DFT results

r²SCAN+rVV10 run on a-SiO2 with 4.1 surface OH sites per nm², band of the Si-O stretch of OH bonded to Si (the lower in wavenumber of 2 such; one mode per cell) at the reacting site before the step O-H* + O-Ru(EtCp)* → (O)2Ru* + EtCpH (earlier: Ru(EtCp)(dmpd) binds at O-H and loses dmpd as Hdmpd; dmpd = 2,4-dimethylpentadienyl), A_cell = 1.5 nm² (remark: such values missed their lab check in r2SCAN+rVV10; one small patch, and a learned potential made the glass) finished: harmonic wavenumber = 908 cm-1, harmonic wavenumber with D in place of H = 903 cm-1
r²SCAN+rVV10 run on initially bare SrO-terminated tetragonal SrTiO3(001) surface with 2 Cl in place of each of 2.5 O per nm², A = 1.21 nm² per surface cell (remark: a rebuilt layer, which a real surface needn't reach) finished: mean Bader charge (added Cl bonded to 4 Sr and 1 Ti) = -0.82 e, mean Cl-Ti bond length (added Cl bonded to 4 Sr and 1 Ti) = 2.883 Å, mean Cl-Sr bond length (added Cl bonded to 4 Sr and 1 Ti) = 3.089 Å
harmonic transition-state theory on optB88-vdW//rev-vdW-DF2 run on SiH3* dissociation to SiH2* + H* over Si-terminated HfSi(210) (lattice constants b < c < a) (remark: the same calculation in rev-vdW-DF2 missed its lab check on barriers) finished: log10 of the forward rate constant in s⁻¹ (200 °C) = 10.9, log10 of the forward rate constant in s⁻¹ (300 °C) = 11.3, log10 of the forward rate constant in s⁻¹ (400 °C) = 11.6, log10 of the backward rate constant in s⁻¹ (300 °C, per site at unit coverages) = 11.2
DD-r²SCAN run on zinc-blende GaAs (F-43m), Te on As's site next to a vacancy of As, net spin 0 μB at charge +2 and 1 μB at charge +1 (remark: one charge is never the lowest (negative U); such values missed their lab check) finished: relaxation energy (charge +2, from the geometry of charge +1) = 0.45 eV, relaxation energy (charge +1, from the geometry of charge +2) = 0.48 eV
r²SCAN on HSE06 geometries run on wurtzite AlN, (B_Al + H_i) complex, charge 0, spin 1/2, about Cs symmetry, nucleus: Al with 4 N at 1.89 to 1.93 Å, 3.13 Å from the atom with the most spin, mean of 2 alike (remark: this charge is never the stable one; the isotropic part lacks core polarization) finished: isotropic ²⁷Al hyperfine coupling a = 21.1 MHz, axial ²⁷Al hyperfine coupling b (A∥ = a + 2b) = 1.47 MHz
r²SCAN (VASP) run on SiC (F-43m), O on Si's site at the intrinsic stacking fault on (111), charge 0 finished: Bader charge of O (on the site nearest the fault plane) = -0.7 e, shortest O-C distance (on the site nearest the fault plane) = 1.586 Å, displacement of O off its site (on the site nearest the fault plane) = 0.37 Å, Bader charge of O (far from the fault) = -0.7 e, shortest O-C distance (far from the fault) = 1.600 Å, displacement of O off its site (far from the fault) = 0.40 Å
harmonic transition-state theory on rev-vdW-DF2 run on reaction Ti(CH3CH(CH3)O)4* → Ti(CH3CH(CH3)O)3(CH3C(CH3)O)* + H* on Si-terminated C54-TiSi2(111) precovered with 2.8 CH3CH(CH3)O per nm², lateral cell area: 1.82 nm² (remark: this method missed its lab check on clean surfaces' barriers; the surface itself rearranges; the search may have missed a lower arrangement of the layer; may be too fast, as any rise to the separated fragments isn't counted) finished: log10 of the forward rate constant in s⁻¹ (200 °C) = -4.4, log10 of the forward rate constant in s⁻¹ (300 °C) = -1.5, log10 of the forward rate constant in s⁻¹ (400 °C) = 0.5, log10 of the reaction probability per collision from the gas (300 °C, if the layer doesn't block it) = -12.9
r²SCAN run on cubic In2O3 (space group Ia-3) in which I replaces 2.08% of the O atoms (9.5×10²⁰ cm⁻³), periodic charge-neutral doping, pristine r2SCAN lattice constants, SOC not included (remark: the same calculation in HSE06 missed its lab check) finished: calculated change in the band gap on doping (between the host-like band edges) = 0.063 eV
r²SCAN run on BAs (F-43m), under a constant hydrostatic pressure of 4 GPa, in tension along [100], other stresses relaxed, stress and strain counted from the hydrostatic state finished: true tensile stress (at 30% tensile strain) = 57.7 GPa, true tensile stress (at 32.5% tensile strain) = 58.1 GPa, true tensile stress (at 35% tensile strain) = 57.5 GPa, true tensile stress (at 37.5% tensile strain) = 55.8 GPa
r²SCAN+rVV10//rev-vdW-DF2 run on RhCl adsorbed on silicon-terminated RhSi(011) with the MnP structure (lattice axes b < a < c) and a precoverage of 3.8 Cl per nm², lateral cell area: 1.58 nm² (remark: the same calculation in rev-vdW-DF2 missed its lab check on clean surfaces) finished: formation energy (against Rh(s), HCl(g) and H2(g)) = -0.80 eV
optB86b-vdW run on a bilayer of ZrSSe (S-Zr-Se from the bottom) on PtSe2 midway between AbC AcB and AbC BaC stacking, sites lettered from the bottom, anions in capitals, strained to a common lattice (remark: not checked against measurements; sensitive to the choice of valence shells) finished: energy relative to AbC AcB stacking = 5.46 meV per unit cell, interlayer spacing between the facing atomic planes = 3.102 Å
HISS run on monoclinic HfO2 (P21/c), (Ti_Hf + N_i) complex, μ_tot(q = +2) = 1 μB, μ_tot(q = +1) = 0 μB (remark: a lower electronic state was found; such values missed their lab check) finished: emission width at 0 K (electron capture at charge +2) = 0.41 eV